Simulation summary

Cr4GeSe8 (R-3m), substitutional Pb impurity at the Cr site (site 2 of 2), 1 in 8; HSE12s; total magnetic moment per cell: 18.05 Bohr magnetons; largest local magnetic moment (spin contribution): 3.321 Bohr magnetons
cubic TaC, substitutional Al impurity at the Ta site, 1 in 16; vdW-DF2 (remark: doubtful); substitution energy: 1.42 eV
Rh2Co (P-3m1), (10-10) face, 9.1 Å film; mBEEF; net magnetization: 0.84 μ_B/atom
CsAuO (I4/mmm); MACE-MPA-0 (machine-learned potential); bulk elastic modulus: 23 GPa
ZrMo2Se4Te2 (Cm), isolated sheet, 1 layer; HSEsol; calculated minimum direct energy gap: 0.577 eV
MgCu2Zn10 (P-1), neutral vacant Cu site, 26-atom cell, from the pure elements; HSE06 hybrid DFT (remark: doubtful: it includes the strain energy of another functional's geometry); ΔEf: 0.55 eV
GeSe, sheet; DFT-LDA (remark: doubtful); IP: 5.82 eV
Sr8TeSe3H8 (C2/m); SCAN (remark: doubtful: it includes the strain energy of another functional's geometry); ΔEf: -1.26 eV/atom
Pd3AgS4 (P42/m), substitutional B impurity at the S site, 1 in 16; r2SCAN meta-GGA; substitution energy: 2.47 eV
HfZrSSe3 (Cm); rVV10; bulk elastic modulus: 36 GPa
CsK2Au2 (Cmc21); r2SCAN meta-GGA; length of lattice vector a: 5.184 Å; b: 15.55 Å; lattice constant c: 9.949 Å; ρ: 5.012 g/cc; average nearest-neighbor distance: 3.242 Å; minimum atomic pair distance r_min: 2.845 Å
Mg5ZrTa3 (Imm2); PET-OMAD-S (machine-learned potential); volume per atom: 20.3 Å3/atom
MgPd9Zn2 (P4/mmm), Al substituting for Zn, 1 in 8; DFT (PBEsol); DOS within ~0.4 eV of EF: 0.850 states/eV per atom
Mg15Rh3Cu2Hg (C2/m); DFT-LDA; DOS within ~0.4 eV of EF: 0.416 states/eV per atom
Mg3MoN4 (C2/m), (0 0 1) face, 12.1 Å film; r2SCAN+D3(BJ); surface formation energy: 1.37 J/m^2
MgZn7S4Se4 (P3m1), neutral vacant S site (site 1 of 4), 48-atom cell; DD-r2SCANH; calculated largest Eg near the Fermi energy: 2.794 eV; calculated energy separation between the highest filled and lowest empty states: 2.794 eV
SrTe2 (I4/mcm), (100) surface, 13.8 Å film; PBEsol+D3; IP: 4.62 eV
LaCoN3 (C2/m), Fe substituting for Co, 8.33% Fe; WC; total magnetic moment per cell: 1 Bohr magnetons; largest local magnetic moment (spin contribution): 1.052 Bohr magnetons
LuTaO4 (C2/m), (1 1 0) face, 11.3 Å film; DFT (PBEsol); surface formation energy: 0.73 J/m^2
TaMoO4 (Cmmm); r2SCAN meta-GGA; volume per atom: 11.4 Å3/atom
Ca2ZrPd9 (P4/mmm), Pt substituting for Pd (site 3 of 4), 1 in 18; DFT-LDA; DOS within ~0.4 eV of EF: 0.698 states/eV per atom
In6NP3As2 (Cm), substitutional Ga impurity at the In site (site 4 of 6), 8.33% Ga; HSE06 hybrid DFT; calculated energy separation between the highest filled and lowest empty states: 0.160 eV
Ti3In (Pm-3n), neutral vacant In site, 32-atom cell, Ti-rich; HSE06 hybrid DFT (remark: doubtful: it includes the strain energy of another functional's geometry); ΔEf: 3.46 eV
ScNiC2, (100)-oriented film, about 8 Å thick; HISS; work function φ: 3.67 eV